Simulation summary

DFT-PBEsol predicts that HfZrPd$_{12}$In$_{2}$ in I4/mmm has a density of states within about 0.4 eV of the Fermi level of 0.458 states/eV per atom, a shear modulus (Hill average) of 73.94 GPa, a Young's modulus (Hill average) of 195.6 GPa, an elastic constant C11 of 300.1 GPa, an elastic constant C12 of 102.3 GPa and an elastic constant C13 of 151.8 GPa. SevenNet-l3i5 (machine-learned potential) predicts that BaCo$_{2}$Ge in P6$_{3}$/mmc (at 1.5 GPa) has a volume of 20.4 Å³/atom. rev-vdW-DF2 gives ScInTe$_{3}$ in Cmc2$_{1}$ a volume of 32.8 Å³/atom. DFT (r2SCAN) predicts that Ti2Cr2CN3 in Cmm2 (+1.5% uniaxial strain along [001]) has a lattice constant a of 4.209 Å, a lattice constant b of 4.210 Å, a lattice constant c of 8.504 Å, a density of 5.592 g/cm³, a mean distance to the nearest neighbour of 2.065 Å and a shortest distance from Cr to its first shell of neighbours of 2.028 Å.